Calculated properties

r2SCAN+rVV10 gives AgScNpSe4 (Imma, #74) an electron effective mass m* of 13.00 m_e.

r2SCAN+U predicts that Mn2NbV3(PO4)6 (P1, #1) has an average QTAIM charge of Mn of 1.63 e, an average QTAIM charge of Nb of 2.98 e, an average QTAIM charge of V of 2.08 e, an average QTAIM charge of P of 3.90 e and an average QTAIM charge of O of -1.50 e.

r²SCAN gives the 151Eu Mössbauer resonance in EuNi2Si2N (I4/mmm, #139) a Eu Mössbauer isomer shift with respect to EuF3 of -9.3 mm/s, an electric quadrupole interaction parameter eQV_zz for europium of 7.70 mm/s, a europium electric field gradient (Vzz) of 6.13 ×10²¹ V/m² and an EFG asymmetry (Eu) of 0.01.

r²SCAN predicts that Zr6CuTe2 (P-62m, #189) has a B0 of 118 GPa.

r2SCAN+rVV10 predicts that Cs2Cu2CrTe4 (C2/m, #12) has a magnitude of the Cr spin magnetic moment with spin-orbit coupling of 3.20 μB and a total spin magnetic moment with spin-orbit coupling of 2.92 μB per formula unit.

r²SCAN gives CrAl3 (Pmmn, #59) a largest sphere-integrated spin magnetic moment of 2.80 μB and an E(best non-AM order) − E(best AM order) of -185 meV per magnetic atom.

r²SCAN gives K4Ac3BiO8 (R-3m, #166) a formation enthalpy of -2.43 eV/atom.

r²SCAN predicts that Co2NiIrAl4 (R-3m) has a B0 of 183 GPa.

r²SCAN predicts that TiCoAl (P63/mmc, #194) has a magnetic moment per atom of 0.00 Bohr magnetons per atom.

r²SCAN predicts that Ag6ZnGa8 (R-3) has a reflectance (λ = 450 nm) of 74 %, a reflectance (λ = 550 nm) of 74 %, a reflectance (λ = 633 nm) of 73 % and a reflectance (λ = 650 nm) of 73 %.

HSE predicts that BaCeW2N6 (Amm2) has a calculated direct gap Eg^dir of 1.13 eV, a calculated band-gap energy (incl. SOC) of 0.71 eV and a calculated minimum direct band gap with spin-orbit coupling of 1.02 eV.

r²SCAN gives MoPd12Ga3 (P4/mmm) a cell volume per atom of 14.7 Å³/atom.

r2SCAN+rVV10 gives CsYFeS3 (P21/m, #11) a formation enthalpy of -1.63 eV/atom.

r²SCAN gives PdPtS2 (Pmna) a single-crystal elastic constant C11 of 284 GPa, a single-crystal elastic constant C12 of 113 GPa, a single-crystal elastic constant C13 of 113 GPa, a single-crystal elastic constant C22 of 129 GPa, a single-crystal elastic constant C23 of 107 GPa and a single-crystal elastic constant C33 of 127 GPa.

r2SCAN+rVV10 gives Li3NpPu2Te6 (C2/m, #12) a cell volume per atom of 29.8 Å³/atom.

r²SCAN gives Ba3SrCa2W2O12 (P1, #1) a formation enthalpy of -3.06 eV/atom.